DFT results

r²SCAN gives Cu2 Mg3 Si2 in Pbcm, No. 57 (elements: metals) a lowest antisite pair formation energy of 0.92 eV.
r²SCAN predicts that Bi1 Sc2 Te1 in Pbcm, No. 57 has a total magnetic moment per atom of 0.00 μB/atom.
the study of a defect (r2SCAN+rVV10, against HSE06's band edges) gives B on C's site in C5H7ON3S·3H2O in P-1 a defect formation energy at mid-gap under the most favorable growth conditions of 1.35 eV.
r2SCAN+rVV10 gives Cu1 Ga3 Sc2 in Pmm2, No. 25 a crystal elongation from the Wulff construction of 1.01, a Wulff shape flatness of 1.22, a ⟨γ⟩_Wulff of 1.523 J/m^2, an E_f of a 5 nm nanoparticle of -0.407 eV per atom and a sphericity of the equilibrium crystal shape of 0.95.